DFT results

amorphous SiO2 with 4.1 OH per nm², etch step (*O)SiF3 + HBr(g) → *OH + SiBrF3(g) (HBr breaking the last Si-O back bond; once the site has reacted with 2 HF), at the Si that starts bonded to F at 1.56, F at 1.57, F at 1.57 and O at 1.60 Å, whose 1.60 Å bond breaks, 1.45 nm² cell | HSE06-D3(BJ)//r2SCAN+rVV10 (remark: one patch of a glass that a learned potential made; one site of one small amorphous model; the surface is metastable, as it has a lower form) | computed energy gap Eg of the thin slab with its surface states prior to the reaction 7.52 eV | position of the slab's highest filled level prior to reaction, with the vacuum level set to zero -9.15 eV | E_LUMO (slab, before reaction, vs. vacuum) -1.62 eV | computed gap between the highest occupied and lowest unoccupied levels of the thin slab at the TS, including surface states 5.95 eV | computed electronic gap of the thin product slab (surface states included, no gas-phase products present) 7.34 eV | highest occupied energy level of the slab relative to vacuum after the reaction step and removal of any gaseous product -8.91 eV